cadmium tin diphosphide (CdSnP₂) in P3m1 was studied in PBEsol, where its electronic density of states near the Fermi level (within about 0.2 eV) equals 0.165 states/eV per atom and its avg. Fermi velocity vF equals 2.969 10⁵ m/s.
The (010) surface of W₃Mo in Cmmm (9.0-Å-thick slab) was studied in PBE, where its electronic density of states near the Fermi level (within about 0.2 eV) equals 0.793 states/eV per atom.
Within r2SCAN, the (11-20) surface of NaCuAs in P63/mmc (6.1 Å film) is found to have an electronic density of states near the Fermi level (within about 0.2 eV) of 1.202 states/eV per atom.
The (100) surface of titanium monosilicide (TiSi) in Cmmm (10.9-Å-thick slab) was studied in RPBE (remark: doubtful: the k-mesh, or the interpolation on it, may be too coarse), where its electronic density of states near the Fermi level (within about 0.2 eV) equals 0.670 states/eV per atom.